Simulation summary

| Crystal | System | Method | Remark | Surface density of contacts between the film's N and the electrode's Zr [per nm²] | Shortest N(film)–Zr(electrode) distance [Å] | Average length of interfacial contacts between N atoms of the film and Zr atoms of the electrode [Å] | Surface density of contacts between the film's Al and the electrode's Zr [per nm²] | Shortest Al(film)–Zr(electrode) distance [Å] | Average length of interfacial contacts between Al atoms of the film and Zr atoms of the electrode [Å] |
|---|---|---|---|---|---|---|---|---|---|
| a shorted capacitor of wurtzite Al0.75Y0.25N (0001) between Zr-ended ZrB2(0001) electrodes | 8 cation planes thick, ordered alloy with zigzag chains of the rarer cation, AlB2-type ZrB2 strained to fit the film, abrupt single-domain model, at the interface that the polarization points away from | r2SCAN+rVV10 | not checked against measurements; the electrode is strained by up to 5.6% | 32.2 | 2.39 | 2.55 | 24.2 | 3.00 | 3.02 |